Computed values

Calculations on the band of the rock of CH3 bonded to Si (mixed with the antisymmetric Si-C stretch of CH3 bonded to Si; the 2nd highest in wavenumber of 3 such; 2 modes per cell) at the reacting site after the step Si-H* + SiMe3Cl → Si-SiMe3* + HCl on Si(100)-(2×1), with one H on each dimer atom (1.2 nm² cell) with DFT (PBEsol) (remark: the product may have lower forms) yield a harmonic band position averaged over modes with intensities as weights of 724 1/cm.

Calculations on the band of the bend of CH bonded to two C and Ru (mixed with the C-C stretch of CH bonded to two C and Ru; the 4th highest in wavenumber of 5 such; 2 modes per cell) at the reacting site after the step O-H* + Ru(EtCp)(dmpd) → O-Ru(EtCp)* + Hdmpd (dmpd = 2,4-dimethylpentadienyl) on OH-terminated α-cristobalite SiO2(101) with 4.9 single Si-OH groups per nm² (cell area 1.6 nm²) with rev-vdW-DF2 (remark: such values missed their lab check in r2SCAN+rVV10; the product may have lower forms) yield a harmonic band position averaged over modes with intensities as weights of 999 1/cm.

Calculations on a defect pair of C replacing Si and Ge replacing Si in β-silicon nitride [P63/m, no. 176] (charge -1, C1 symmetry, local vibrational mode: the only one found about its light atoms, mostly of atoms other than the defect's C, in a phonon gap) with HSE06 at r2SCAN's lattice (remark: its lab check passed, but had no case like this; the defect has a further local mode, which wasn't calculated) yield a harm. freq. of 826 1/cm.

With r2SCAN meta-GGA, we obtain for the H interstitial in 4H-silicon carbide [P63mc, no. 186] (4H polytype, charge -1, C3v symmetry, local vibrational mode: the 2nd highest of 2, 2-fold degenerate) a harm. freq. of 1463 1/cm, a harmonic vibrational frequency (96-site supercell, single k-point) of 1453 1/cm and an ω_harm (defect H → D) of 1079 1/cm.

With HSE06 at r2SCAN's lattice, we obtain for a defect pair of Nb replacing Hf and Si replacing Hf in baddeleyite-type hafnium oxide (charge +1, C1 symmetry, local vibrational mode: the highest of 2, mainly a stretch of O-Si) (remark: its lab check passed, but had no case like this) a harm. freq. of 947 1/cm.

Calculations on a defect pair of C replacing Al and a native O interstitial in alpha-alumina [R-3c, no. 167] (charge -3, C1 symmetry, local vibrational mode: the 3rd highest of 3) with HSE06 at r2SCAN's lattice (remark: its lab check passed, but had no case like this) yield a harm. freq. of 1023 1/cm.